First-principles data

Sr9In2As6Te3 (space group Aem2) by hybrid DFT (HSE06) => calculated minimum direct band gap 1.49 eV, bandgap calculated with spin–orbit coupling (SOC) 1.38 eV
La7Cu8GaO16 (space group P-1) by r²SCANh => calculated minimum direct band gap 2.97 eV, ρ_calc 5.42 g/cm3
double perovskite Ca2MgWO6 by hybrid DFT (HSE06) => calculated minimum direct band gap 5.05 eV, ρ_calc 5.52 g/cm3, ΔE vs. competing phases -7 meV/atom
MgZnNiO3 (space group P3m1) by hybrid DFT (HSE06) => calculated minimum direct band gap 4.02 eV, ρ_calc 5.80 g/cm3, ΔE vs. competing phases 57 meV/atom
CsAl2SbTe2 (space group P42/mmc) by HSE06+D3 => calculated minimum direct band gap 1.68 eV, bandgap calculated with spin–orbit coupling (SOC) 1.46 eV, ρ_calc 4.81 g/cm3, ΔE vs. competing phases 33 meV/atom
SrLaMgAsO6 (space group R3) by hybrid DFT (HSE06) => calculated minimum direct band gap 5.24 eV, bandgap calculated with spin–orbit coupling (SOC) 5.15 eV
TaF4 (space group I4/mmm) by hybrid DFT (HSE06) => calculated minimum direct band gap 2.44 eV
SrSi4O9 (space group C2/m) by hybrid DFT (HSE06) => calculated minimum direct band gap 6.69 eV
SnO(SO4) (space group Pnna) by hybrid DFT (HSE06) => calculated minimum direct band gap 4.75 eV, bandgap calculated with spin–orbit coupling (SOC) 4.75 eV, ΔE vs. competing phases 23 meV/atom
LiBaTeI (space group P-3m1) by hybrid DFT (HSE06) => calculated minimum direct band gap 3.71 eV
TmAgSe2 (space group P212121) by hybrid DFT (HSE06) (remark: 4f levels left out) => calculated minimum direct band gap 2.05 eV
MgWSiN4 (space group I-4) by hybrid DFT (HSE06) => calculated minimum direct band gap 3.76 eV, bandgap calculated with spin–orbit coupling (SOC) 3.57 eV
MgAl2SnO6 (space group R3) by hybrid DFT (HSE06) => calculated minimum direct band gap 5.65 eV, bandgap calculated with spin–orbit coupling (SOC) 5.54 eV
Li11RhMo6O24 (space group P1) by hybrid DFT (HSE06) => calculated minimum direct band gap 2.76 eV, bandgap calculated with spin–orbit coupling (SOC) 2.73 eV, ρ_calc 3.26 g/cm3, ΔE vs. competing phases 46 meV/atom
Na3AsTe3 (space group P213) by hybrid DFT (HSE06) => calculated minimum direct band gap 2.02 eV
monoclinic double perovskite La2MgHfO6 by hybrid DFT (HSE06) => calculated minimum direct band gap 6.18 eV
La6Sc4Al5SiO23N (space group C2) by hybrid DFT (HSE06) => calculated minimum direct band gap 3.60 eV, bandgap calculated with spin–orbit coupling (SOC) 3.56 eV, ρ_calc 5.06 g/cm3, ΔE vs. competing phases 24 meV/atom
Na3Bi2O6 (space group C2) by hybrid DFT (HSE06) => calculated minimum direct band gap 1.60 eV
BeV2O6 (space group P-1) by r²SCANh => calculated minimum direct band gap 4.14 eV, ρ_calc 2.55 g/cm3, ΔE vs. competing phases 20 meV/atom
CuZrNS (space group R-3m) by hybrid DFT (HSE06) => calculated minimum direct band gap 2.45 eV
ordered Sn0.25Ge0.75 (space group I-42d) by hybrid DFT (HSE06) => calculated minimum direct band gap 0.22 eV, ρ_calc 5.44 g/cm3
Gd2Mn2O7 (space group Fd-3m) by hybrid DFT (HSE06) => calculated minimum direct band gap 2.48 eV
Rb2HfF6 (space group C2/m) by DFT (r2SCAN) => calculated minimum direct band gap 7.71 eV
In2VO4(AsO4) (space group Amm2) by B3LYP => calculated minimum direct band gap 4.32 eV, ρ_calc 4.82 g/cm3, ΔE vs. competing phases 3 meV/atom